Simulation summary

compound & system & functional & remark & energy with the rutile phase taken as zero [meV per formula unit] \\
\hline
brookite TiO2 with 2 Ca for Ti and 2 O vacancies in 8 formula units & most favorable arrangement found, no external stress & r2SCAN+rVV10 & this method missed its lab check; the rutile cell is probably only metastable; the rutile cell is partly reconstructed; the brookite cell is probably only metastable; the brookite cell is partly reconstructed; these methods wrongly put other TiO2 phases below rutile; the brookite cell's phonons weren't tested & -117.1 \\
α-PbO$_{2}$-type TiO$_{2}$ supercell of 8 formula units with 1 Ti replaced by Gd and another 1 by Ta & most favorable arrangement found, no external stress & HSE06 on r2SCAN+rVV10 geometries & the same calculation in r2SCAN+rVV10 missed its lab check; the α-PbO2-type cell is partly reconstructed; these methods wrongly put other TiO2 phases below rutile; the α-PbO2-type cell's phonons weren't tested & -66.4 \\
α-PbO$_{2}$-type TiO$_{2}$ with 2 Al substituted for Ti and 1 O vacancy per 16 formula units & single quasirandom configuration, fully relaxed at zero pressure & LDA & the same calculation in r2SCAN+rVV10 missed its lab check; these methods wrongly put other TiO2 phases below rutile; the α-PbO2-type cell's phonons weren't tested & 16.0 \\
anatase TiO2 with 4 Mg for Ti and 8 Ta for Ti in 12 formula units & lowest arrangement found, stress-free & r2SCAN+rVV10 & this method missed its lab check; these methods wrongly put other TiO2 phases below rutile & 117.2 \\
α-PbO$_{2}$-type TiO$_{2}$ supercell of 16 formula units with 1 Ti replaced by Ga and another 1 by Ta & most favorable arrangement found, no external stress & r2SCAN+rVV10 & this method missed its lab check; these methods wrongly put other TiO2 phases below rutile; the α-PbO2-type cell's phonons weren't tested & -24.1 \\
TiO$_{2}$:Si (α-PbO$_{2}$ structure, 1 Si_Ti in the 16-f.u. cell) & at zero stress & r2SCAN+rVV10 & this method missed its lab check; these methods wrongly put other TiO2 phases below rutile; the α-PbO2-type cell's phonons weren't tested & -20.1 \\
α-PbO$_{2}$-type TiO$_{2}$ supercell of 8 formula units with 2 Ti replaced by Al and another 2 by Sb & most favorable arrangement found, no external stress & GGA-PBEsol & the same calculation in r2SCAN+rVV10 missed its lab check; these methods wrongly put other TiO2 phases below rutile; the α-PbO2-type cell's phonons weren't tested & 37.8 \\
α-PbO$_{2}$-type TiO$_{2}$ with 2 Nd substituted for Ti and 1 O vacancy per 8 formula units & most favorable arrangement found, no external stress & r2SCAN+rVV10 & this method missed its lab check; the rutile cell is partly reconstructed; the α-PbO2-type cell is probably only metastable; the α-PbO2-type cell is partly reconstructed; these methods wrongly put other TiO2 phases below rutile; the α-PbO2-type cell's phonons weren't tested & -195.9 \\
α-PbO2-type TiO2 with 2 Ga for Ti and 1 O vacancy in 12 formula units & lowest arrangement found, stress-free & GGA-PBEsol & the same calculation in r2SCAN+rVV10 missed its lab check; these methods wrongly put other TiO2 phases below rutile; the α-PbO2-type cell's phonons weren't tested & -0.3 \\
(Ba, Ta) co-doped anatase TiO$_{2}$ (1 Ba_Ti + 2 Ta_Ti in 8 f.u.) & most favorable arrangement found, no external stress & HSE06 on r2SCAN+rVV10 geometries & the same calculation in r2SCAN+rVV10 missed its lab check; the rutile cell is probably only metastable; the rutile cell is partly reconstructed; these methods wrongly put other TiO2 phases below rutile & -143.2 \\
anatase TiO$_{2}$:Ge (6 Ge_Ti per 8 f.u.) & single quasirandom configuration, fully relaxed at zero pressure & HSE06 on r2SCAN+rVV10 geometries & the same calculation in r2SCAN+rVV10 missed its lab check; these methods wrongly put other TiO2 phases below rutile & 98.0 \\
(La, P) co-doped anatase TiO$_{2}$ (1 La_Ti + 1 P_Ti in 8 f.u.) & most favorable arrangement found, no external stress & HSE06 on r2SCAN+rVV10 geometries & the same calculation in r2SCAN+rVV10 missed its lab check; the rutile cell is partly reconstructed; the anatase cell is probably only metastable; the anatase cell is partly reconstructed; these methods wrongly put other TiO2 phases below rutile & -71.9 \\
anatase TiO$_{2}$ co-doped with 1 Al on Ti and 1 Cl on O sites per 16 formula units & most favorable arrangement found, no external stress & GGA-PBEsol & the same calculation in r2SCAN+rVV10 missed its lab check; the rutile cell can't hold a distortion that may lower it; these methods wrongly put other TiO2 phases below rutile & -22.8 \\
α-PbO$_{2}$-structured TiO$_{2}$ with 2 Ti replaced by Al and 2 O replaced by F in a cell of 8 formula units & most favorable arrangement found, no external stress & HSE06 on r2SCAN+rVV10 geometries & the same calculation in r2SCAN+rVV10 missed its lab check; these methods wrongly put other TiO2 phases below rutile; the α-PbO2-type cell's phonons weren't tested & 33.6 \\
anatase TiO2 with 1 S for O in 8 formula units & stress-free & LDA & the same calculation in r2SCAN+rVV10 missed its lab check; these methods wrongly put other TiO2 phases below rutile & -33.5 \\
anatase TiO2 with 1 Sc for Ti and 1 V for Ti in 8 formula units & lowest arrangement found, stress-free & r2SCAN+rVV10 & this method missed its lab check; these methods wrongly put other TiO2 phases below rutile & 21.9 \\